{"formula": "AgAuSiSe3", "sg": "Cc", "xc": "AMSET without the carriers' screening of phonons (r2SCAN's bands fitted to HSE06's, with spin-orbit coupling)", "peak power factor with electrons at 600 K by AMSET along the best axis [μW/(cm K²)]": 7.5, "conductivity with 10¹⁹ electrons per cm³ at 600 K by AMSET [S/cm]": 46, "mobility with 10¹⁹ electrons per cm³ at 600 K by AMSET [cm²/(V s)]": 29}